Formula; Space group; Case; Functional; Result
LaTlS2; P2/m; P2/m-type order, 67% pairs of dissimilar atoms; DFT-r2SCAN; mean atomic volume 27 Å^3/atom
Ir2GaB2; I4/mmm; -; DFT-r2SCAN; "a 3.095 Å; c-axis length 12.00 Å; calculated density 13.75 g/cm³; mean nearest-neighbour distance 2.261 Å"